Within DFT (r2SCAN), intermetallic Nb5Rh4Pt (space group P4/mmm, #123) is found to have a unscreened plasma energy of free electrons of 6.70 eV, a least unscreened plasma energy over polarisations of 6.06 eV, a lowest plasmon of 10.27 eV, a plasmonic quality −ε1/ε2 at 633 nm of 0.07, a sunlight absorbed by an opaque piece of 33 % and a daylight through a 10 nm film of 13 %.
Within DFT (r2SCAN), Sr2(HF)2(HF2)2(PF6)F (space group P4122, #91) is found to have a mean Bader charge (Sr) of 1.77 e, a mean Bader charge (P) of 4.01 e, a mean Bader charge (H) of 0.75 e and a mean Bader charge (F) of -0.81 e.
Within DFT (r2SCAN), intermetallic Fe4CoIr (space group C2/m, #12) is found to have a magnetisation of 2.27 T and a spin polarisation at Fermi level of -42 %.
strontium copper antimonide (Sr3Cu2Sb4) (space group C2/m, #12) was studied in r2SCAN+rVV10, where its elastic constant (C46) equals 7.3 GPa.
Within DFT (r2SCAN), intermetallic NbRhPtZn (space group I-4m2, #119) is found to have an interband ε2 (3 eV) of 25 and an interband ε2 (5 eV) of 9.7.
K2PuHfS4 (space group P2/m) was studied in DFT (r2SCAN), where its volume equals 24.7 Å³ per atom.
Within DFT (r2SCAN), intermetallic ScMgAl (space group P63/mmc, #194) is found to have a states at the Fermi level of 0.70 per eV per atom.
Zr6NiGa2 (space group P-62m) was studied in DFT (r2SCAN), where its states at the Fermi level per eV per atom of its element (Zr 4d) equals 1.20, its states at the Fermi level per eV per atom of its element (Ni 3d) equals 0.37, its states at the Fermi level per eV per atom of its element (Ga 4s) equals 0.022 and its states at the Fermi level per eV per atom of its element (Ga 4p) equals 0.34.
Within DFT (r2SCAN), β-Na2PO3F is found to have an electrons per atom (filled shells, P 3p) of 1.1, a band centre from the valence band top (filled shells, P 3p) of -4.50 eV, an electrons per atom (filled shells, O 2p) of 5.1, a band centre from the valence band top (filled shells, O 2p) of -2.15 eV, an electrons per atom (filled shells, F 2p) of 5.6 and a band centre from the valence band top (filled shells, F 2p) of -5.33 eV.
Within DFT (r2SCAN), Nb3B4 (space group Immm) is found to have a colour CIELAB (L*) of 76, a colour CIELAB (a*) of -1, a colour CIELAB (b*) of 1 and a colour CIELAB (C*) of 1.
Within DFT (r2SCAN), TiPd8Sn2 (space group C2/m) is found to have a mean Bader basin volume (Ti) of 9.8 Å³, a mean Bader basin volume (Pd) of 16.8 Å³ and a mean Bader basin volume (Sn) of 15.8 Å³.
niobium aluminum carbide (Nb5Al2C3) (space group R-3m, #166) was studied in DFT (r2SCAN), where its absorption of a small sphere in water (400 to 700 nm) equals 11 μm²/μm³ and its absorption of a small sphere in water (700 to 1350 nm) equals 4.1 μm²/μm³.
Sc2HfAu3 (space group Cmmm) was studied in DFT (r2SCAN), where its interband ε2 (3 eV) equals 6.8 and its interband ε2 (5 eV) equals 7.2.
strontium iridium germanide (SrIrGe) (space group P-6m2, #187) was studied in DFT (r2SCAN), where its colour CIELAB (L*) equals 77, its colour CIELAB (a*) equals -1, its colour CIELAB (b*) equals 1 and its colour CIELAB (C*) equals 1.
Within DFT (r2SCAN), intermetallic Ta2V2Mo3 (space group C2/m, #12) is found to have a width of hyperbolic range of 0.00 eV and a mean interband ε2 from 800 to 2500 nm of 49.
Within r2SCAN+rVV10, La2Ge2Se (space group R-3m) is found to have a resistivity times mean free path along worst axis of 67.7 ×10⁻¹⁶ Ω m².